HSE06 run on Nb2Rh in I4/mcm (remark: doubtful: it includes the strain energy of another functional's geometry) finished: formation energy = -0.37 eV per atom
PBEsol run on niobium indium carbide (Nb2InC) in R-3m, rhombohedral, on the lattice of Zr2InC finished: resistivity from phonons at 300 K (in the basal plane) = 42.58 μΩ cm, resistivity from phonons at 300 K (along c) = 38.19 μΩ cm, electron-phonon coupling constant λ = 0.562, electrons' mean free path at 300 K = 3.939 nm